First-principles data

- TaFe2 (space group No. 227), Nb_Ta center, 1 in 8: MACE-MPA-0 (machine-learned potential) ΔE_sub 0.19 eV
- AgLiS(100) surface (space group No. 63), 4.5 Å film: PBE+D3(BJ) E_vac − E_VBM 5.45 eV
- CdPbSSe (space group No. 160): HSE06@PBE computed smallest direct gap 1.415 eV
- TaNb2C3(010) surface (space group No. 71), 6.7 Å film: GGA-PBE work function φ 3.53 eV
- HfTi3N4Cl4 (space group No. 35), nanosheet, 1 layer: PBE+D3(BJ) cleavage energy 0.27 J/m^2
- SnGe2SiO8 (space group No. 59): MACE-MPA-0 (machine-learned potential) average volume per atom 10.0 Å³/atom
- Li3Cl2Br (space group No. 71): GGA-PBEsol lattice parameter a 3.662 angstrom, lattice parameter b 5.197 angstrom, length of lattice vector c 10.99 angstrom, density ρ 2.724 g/cm^3, ⟨dNN⟩ 2.534 angstrom, average distance from Li to its 6 nearest neighbors 2.594 angstrom
- WMoS4 (space group Pm), sheet, 2 layers: LDA (remark: doubtful) E_vac − E_VBM 5.59 eV
- Sr2CN2Cl2(010) surface (space group No. 12), 8.5 Å film: revPBE+D3(BJ) E_vac − E_VBM 4.74 eV
- Fe2CoPd(110) surface (space group No. 123), 7.8 Å film: GGA-PBE ⟨dNN⟩ 2.467 angstrom, extent of the slab's atomic coordinates along the surface normal 5.908 angstrom, minimum atomic pair distance r_min 2.391 angstrom
- AuInSn (space group No. 12): GGA-PBE (remark: without LO-TO splitting) highest phonon wavenumber at q = 0 (without LO–TO splitting) 121 cm⁻¹
- TiIrSi2 (space group No. 11): GGA-PBEsol average volume per atom 14.0 Å³/atom